{"formula": "(10-10) La6 Rh1 Sn2 surface", "sg": "P-62m", "case": "film 22.0 angstroms in thickness", "xc": "HSE06", "density of electronic states g(E) within roughly 0.2 eV on either side of the Fermi level [states/eV per atom]": 0.763}
{"formula": "Ge9 Si2 Sn1", "sg": "Cm", "case": "neutral antisite Sn on the Si sublattice (site 2 of 2), 36 atoms per supercell, pure elements as reference", "xc": "SevenNet-0 (machine-learned potential)", "defect formation enthalpy ΔH_f [eV]": 0.36}
{"formula": "Mo1 Nb3 Ru2", "sg": "Cmmm", "xc": "PBEsol", "theoretical band gap [eV]": 0.00}
{"formula": "(110) Nb4 Rh1 Ta3 surface", "sg": "P4/mmm", "case": "film 9.2 angstroms in thickness", "xc": "HSE06", "density of electronic states g(E) within roughly 0.2 eV on either side of the Fermi level [states/eV per atom]": 0.852}
{"formula": "SiO2 (silica)", "sg": "Ibam", "case": "Ir atom occupying a Si lattice site (site 1 of 2), 1 out of 12", "xc": "PBEsol", "theoretical electronic gap between occupied and empty levels [eV]": 0.464}
{"formula": "Au1 Cl1 Cs1 F2", "sg": "C2/m", "xc": "r2SCAN", "formation energy per atom [eV per atom]": -1.71}
{"formula": "Sn2 Ta1", "sg": "P3_212", "case": "As atom occupying a Sn lattice site, 1 out of 18", "xc": "PET-OMat-S (machine-learned potential)", "energy of substitution [eV]": -0.12}
{"formula": "Ca6PtO8", "sg": "Fm-3m", "case": "F substituting for O (6-fold site), 1 in 32", "xc": "PBEsol", "energy of substitution [eV]": 0.28}
{"formula": "Ge3Si11", "sg": "Cm", "case": "neutral Si vacancy (site 3 of 11), 28-atom cell", "xc": "PBEsol", "theoretical electronic gap between occupied and empty levels [eV]": 0.000}
{"formula": "Ba2MgB2S6", "sg": "C2/m", "case": "neutral Ba interstitial, 33-atom cell, from the pure elements", "xc": "HSE06", "remark": "doubtful: two programs disagree under PBEsol", "defect formation enthalpy ΔH_f [eV]": -0.65}
{"formula": "(010) Pd2 Si1 Yb1 surface", "sg": "Pnma", "case": "film 6.9 angstroms in thickness", "xc": "optPBE-vdW", "E_vac − E_F [eV]": 4.17}
{"formula": "In2 N4 Sc1 Y1", "sg": "P2/m", "case": "neutral antisite Y on the Sc sublattice, 32-atom simulation cell", "xc": "r2SCAN", "average outward relaxation of the first-neighbor shell around the defect [angstrom]": 0.071, "largest displacement magnitude among host-lattice atoms [angstrom]": 0.086}